First-principles data

## YNi₂Al₃ (Cmcm, No. 63)
r²SCAN results
imaginary dielectric function ε_2 (interband only) at 0.5 eV: 50
imaginary dielectric function ε_2 (interband only) at 0.75 eV: 37
imaginary dielectric function ε_2 (interband only) at 1 eV: 24
imaginary dielectric function ε_2 (interband only) at 1.25 eV: 23
imaginary dielectric function ε_2 (interband only) at 1.5 eV: 22
imaginary dielectric function ε_2 (interband only) at 2 eV: 14

## Ca₃PdAg₂ (Cmmm, No. 65)
r²SCAN results
imaginary dielectric function ε_2 (interband only) at 3 eV: 3.8
imaginary dielectric function ε_2 (interband only) at 5 eV: 3.3

## ordered NiIn₀.₅Ga₀.₅ (P4/mmm, No. 123)
r²SCAN results
imaginary dielectric function ε_2 (interband only) at 3 eV: 8.7
imaginary dielectric function ε_2 (interband only) at 5 eV: 16

## CaBiO3 (Pnma)
r²SCAN results
imaginary dielectric function ε_2 (interband only) at 3 eV: 1.3
imaginary dielectric function ε_2 (interband only) at 5 eV: 2.9